When orthorhombic BaSrCa2Sb2O (Imm2, orthorhombic) is calculated with HSE06, the heat of formation is -1.71 eV/atom.

When a neutral Si interstitial in Zr2Pt3PdSi4 (P-4m2) (40-atom cell) is calculated with vdW-DF3-opt2, the density of states within about 0.4 eV of the Fermi energy is 0.440 states/eV per atom.

When neutral H at an interstitial site in trigonal Cd2HgTe3 (P3m1, trigonal) (36-atom cell, from the pure elements) is calculated with SCAN (remark: doubtful: it includes the strain energy of another functional's geometry), the defect formation enthalpy ΔH_f is 1.19 eV.

We ran PBEsol on a slab cut parallel to the (110) plane of MgGeO3 (about 8 Å thick, with S for the outermost O) and found that its EA is 5.22 eV.

We ran r2SCAN on Ge substituting for Bi in LaBiO4 (P21/c) (1 in 4) and found that its calculated largest spacing between adjacent energy levels near the Fermi level is 1.448 eV and its calculated electronic gap between occupied and empty levels is 0.907 eV.

We ran HISS on orthorhombic Sn3GeTe4 (Amm2, orthorhombic) and found that its calculated E_g is 0.00 eV.

When C incorporated on the N sublattice (3-fold site) in hexagonal BaHf3N4 (P63/mmc, hexagonal) (1 in 24) is calculated with r2SCAN, the lattice parameter a is 3.277 angstrom, the unit-cell edge length c is 23.28 angstrom, the mean distance between the dopant and its 3 nearest neighbours is 2.187 angstrom and the change in average atomic volume is 0.482 %.

When Ge incorporated on the Al sublattice in MgCu2-type LaAl2 (1 in 16) is calculated with r2SCAN, the density of states within about 0.4 eV of the Fermi energy is 0.540 states/eV per atom.

We ran optB88-vdW on a neutral In antisite on the Al site (site 2 of 2) in monoclinic Sc4InAl2N7 (Cm, monoclinic) (42-atom cell, from the pure elements) (remark: doubtful: it includes the strain energy of another functional's geometry) and found that its defect formation enthalpy ΔH_f is 3.51 eV.

When K incorporated on the Ba sublattice in tetragonal Ba2Nb5O9 (P4/mmm, tetragonal) (1 in 4) is calculated with BEEF-vdW, the substitution energy is 1.60 eV.

When vanadium incorporated on the Ti sublattice in monoclinic TiMoGe4 (C2/m, monoclinic) (1 in 6) is calculated with r2SCAN, the substitution energy is 0.58 eV.

When tetragonal Cs2SeF4Cl2 (I4/m, tetragonal) is calculated with LDA, the direction-averaged hole mass m_h (harmonic mean) is 3.509 m_0.